Computed values

We ran r2SCAN meta-GGA on Cr₂Mo₂O₁₂W (No. 60) and found that its crystallographic density Dx is 4.09 g/cm3, its energy above the lowest-energy combination of other phases is 10 meV per atom and its atomization energy per atom is 5.79 eV atom⁻¹.
When Mg₂₁O₂₆Ti₆ (No. 225) is calculated with r2SCAN meta-GGA, the V/N is 9.6 Å³ per atom.
When O₄WZn₂ (No. 15) is calculated with r²SCAN+U, the shear modulus of elasticity is 45 GPa and the Young's modulus of elasticity is 117 GPa.
We ran DFT-LDA on Ni2GeAs (P-6m2) and found that its calculated VBM–CBM gap is 0.00 eV.
We ran r2SCAN meta-GGA on the (301) OsPdRe₃Ti₅ surface (No. 6) and found that its surface energy γ is 2.90 J m⁻².
We ran r2SCAN meta-GGA on the (110) AuGaMg surface (No. 62) and found that its work function φ is 4.09 eV.
We ran r2SCAN meta-GGA on monoclinic Ga₂O₃ and found that its energy above the lowest-energy combination of other phases is -343 meV per atom.
When B8 BeSe is calculated with r²SCANh, the E_f is -0.40 eV atom⁻¹.
When the (100) CsCuHfSe₃ surface (No. 62) is calculated with the study of adsorption in HSE06 (starting from r²SCAN+rVV10's structures), the adsorption energy E_ads of CO calculated with the HSE06 hybrid functional is -0.11 eV.
We ran r2SCAN meta-GGA on La2Lu3YMoSb2 (Pmm2) and found that its crystallographic density Dx is 7.67 g/cm3, its energy above the lowest-energy combination of other phases is 223 meV per atom, its atomization energy per atom is 4.43 eV atom⁻¹ and its Fermi-level density of states is 0.66 per eV per atom.
We ran HSE06 hybrid DFT on Al2O3 (Imma) and found that its magnetic moment per atom is 0.00 μB/atom.
We ran r2SCAN meta-GGA on AlCaPd₄ (No. 191) and found that its E_f is -0.75 eV atom⁻¹.
We ran r²SCAN+rVV10 on RhSbZn (No. 225) and found that its energy above the lowest-energy combination of other phases is 77 meV per atom and its Fermi-level density of states is 0.60 per eV per atom.
We ran r2SCAN meta-GGA on Mo₆N₂₃Ti₁₈ (No. 47) and found that its calculated VBM–CBM gap is 0.00 eV.
We ran HSE06 hybrid DFT on Ca₆O₈Sn (No. 65) and found that its magnetic moment per atom is 0.00 μB/atom.
When the (101̄0) NiAs-type IrSn surface (No. 194) is calculated with the study of adsorption in HSE06+D4 (starting from r²SCAN's structures), the E_ads(H) from HSE06+D4 is -0.87 eV, the energy of adsorption of CO from the D4-corrected HSE06 hybrid functional is -2.20 eV and the E_ads(H) − E_ads(CO) (HSE06+D4) is 1.34 eV.